{"compound": "ordered In0.5Al0.5P", "space_group": "No. 115", "system": "+0.5% biaxial strain in the (110) plane", "method": "DFT-HSE06", "calculated direct band gap [eV]": 2.472, "expt.": "In0.5Al0.5P (alloy, F-43m): smallest direct gap 2.61 eV (film, 6e+17 carriers per cm³, p-type cladding layer in laser structure, photoreflectance)"}
{"compound": "Mo3Sb", "space_group": "No. 223", "method": "DFT-HSE06", "Hill-averaged Poisson ratio": 0.299, "longitudinal sound speed in the polycrystalline material [km s⁻¹]": 6.224, "transverse wave speed cT in a polycrystalline solid [km s⁻¹]": 3.335, "ΘD (elastic) [K]": 438.1}
{"compound": "CaCoCu2", "space_group": "No. 160", "method": "DFT-r2SCAN", "volume per atom [Å^3/atom]": 18.3}
{"compound": "Mg3Zn3SiO8", "space_group": "C2/m", "method": "DFT-r2SCAN", "volume per atom [Å^3/atom]": 9.8}
{"compound": "Zr3SeS5", "space_group": "No. 146", "system": "-0.5% biaxial strain in the (0001) plane", "method": "HSE06+D3", "lowest ω_opt(Γ) (< 0 if imaginary) [cm^-1]": 65.87}
{"compound": "Pd5Zn", "space_group": "No. 65", "method": "DFT-PBEsol", "electronic DOS in a window of about ±0.2 eV centered on the Fermi energy [states/eV per atom]": 1.046}
{"compound": "Cu3AlS4", "space_group": "No. 121", "system": "+0.75% uniaxial strain along [001]", "method": "DFT-r2SCAN", "electronic DOS in a window of about ±0.2 eV centered on the Fermi energy [states/eV per atom]": 0.694, "E_strain [meV per atom]": 0.132, "σ (uniaxial, tension positive) [GPa]": 0.397}
{"compound": "CdZn2SeS2", "space_group": "No. 9", "method": "DFT-r2SCAN", "heat of formation [eV per atom]": -0.89}
{"compound": "ZrRhCo4", "space_group": "No. 216", "method": "DFT-r2SCAN", "lowest ω_opt(Γ) (< 0 if imaginary) [cm^-1]": 135.6}
{"compound": "La3Zn2", "space_group": "No. 139", "method": "DFT-r2SCAN", "second-order elastic constant C33 [GPa]": 37.74, "second-order elastic constant C44 [GPa]": 24.95, "direction-averaged Drude plasma frequency [eV]": 3.262, "free-carrier plasma energy in the ab plane [eV]": 3.800, "ħω_p,c [eV]": 1.743, "⟨ρλ⟩ (orientational average) [10⁻¹⁶ Ω m²]": 21.04}
{"compound": "Li2NaTaS4", "space_group": "No. 111", "system": "+4.5% biaxial strain in the (001) plane, other dimensions held", "method": "DFT-PBEsol", "E_strain [meV per atom]": 10.64, "avg. in-plane stress (+ = tension) [GPa]": 1.103}
{"compound": "HgZn4Se2Te3", "space_group": "R3m", "system": "+2.4% uniaxial strain along [11-20], other dimensions held", "method": "PET-OMat-S+D3(BJ) (machine-learned potential)", "remark": "without LO-TO splitting", "highest-frequency Γ mode without LO–TO splitting [cm^-1]": 211}
{"compound": "ZrSiC2", "space_group": "No. 160", "method": "TM", "volume per atom [Å^3/atom]": 13.2}
{"compound": "GeSi6C7", "space_group": "No. 160", "method": "PET-OMAD-S (machine-learned potential)", "lowest ω_opt(Γ) (< 0 if imaginary) [cm^-1]": 101.7, "directionally averaged lattice thermal conductivity κL at 300 K [W/(m·K)]": 214.6, "κL perpendicular to c at 300 K [W/(m·K)]": 265.5, "c-axis component of the lattice thermal conductivity tensor at 300 K [W/(m·K)]": 112.8, "isotopically pure lattice thermal conductivity κ_pure at 300 K, averaged over x, y and z [W/(m·K)]": 274.6}
{"compound": "CrCu4", "space_group": "No. 12", "method": "DFT-HSE06", "calculated electronic band gap [eV]": 0.00}
{"compound": "Ga3AlSbP3", "space_group": "No. 6", "method": "DFT-PBEsol", "volume per atom [Å^3/atom]": 22.1}
{"compound": "ZnMg2", "space_group": "I4/mcm", "method": "DFT-HSE06", "remark": "without LO-TO splitting", "highest-frequency Γ mode without LO–TO splitting [cm^-1]": 244}
{"compound": "Y2Ni4Ge2SbAs", "space_group": "No. 38", "method": "DFT-PBEsol", "volume per atom [Å^3/atom]": 16.4}
{"compound": "Cu2InGaSe3S", "space_group": "No. 8", "method": "DFT-r2SCAN", "average distance d_avg from S to the 4 nearest atoms [Å]": 2.345, "average distance d_avg from Se to the 4 nearest atoms [Å]": 2.473}
{"compound": "Sr4PBiO", "space_group": "I4mm", "method": "DFT-PBEsol", "remark": "doubtful", "mean clamped-ion dielectric constant": 8.652, "static refractive index n(0) averaged over directions": 2.942}
{"compound": "RbSrCaO6I", "space_group": "No. 146", "method": "DFT-r2SCAN", "volume per atom [Å^3/atom]": 16.2}
{"compound": "Ag2Cu2Al5In3", "space_group": "No. 42", "method": "rev-vdW-DF2", "calculated electronic band gap [eV]": 0.00}
{"compound": "MgPd2Sb", "space_group": "No. 71", "method": "GAM", "electronic DOS in a window of about ±0.4 eV centered on the Fermi energy [states/eV per atom]": 0.320}
{"compound": "ordered Zr0.5Hf0.5N", "space_group": "No. 166", "system": "on the lattice of YHfN2", "method": "DFT-PBEsol", "ρ0λ along c [10⁻¹⁶ Ω m²]": 9.266}